First-principles data

formula & system & theory & dipole moment (1.2 Å apart) [D] & dipole moment (1.3 Å apart) [D] & dipole moment (1.4 Å apart) [D] & dipole moment (1.5 Å apart) [D] & dipole moment (1.6 Å apart) [D] & dipole moment (1.8 Å apart) [D] \\
\hline
single gas-phase pair of neutral He and Fe atoms & lowest state found, a positive value means Fe is the positive end of the dipole & scalar-relativistic r²SCAN & -0.96 & -2.41 & -2.32 & -2.21 & -2.08 & -2.00 \\